Calculated properties

r2SCAN on r2SCAN+rVV10 geometries predicts that an antipolar Pbca HfO2 (011) slab in vacuum (8 cation layers) (H2O adsorbed on both surfaces at 3 per 72 Å² each, indexed to lattice parameters 10.0, 5.2 and 5.0 Å) (remark: not checked against measurements; sensitive to the arrangement of H) has a magnitude of the difference between its faces' vacuum levels of 0.01 eV.
r2SCAN+rVV10 predicts that an M-phase (P21/c) ZrO2 (-101) film with 8 layers of metal ions and vacuum on both sides (with 1 adsorbed HF per face in a 35 Å² surface unit cell) (remark: not checked against measurements; sensitive to the arrangement of H) has a magnitude of the difference between its faces' vacuum levels of 0.00 eV and a change in ionisation energy from the bare film (from the bulk band edge, mean of both faces) of 0.95 eV.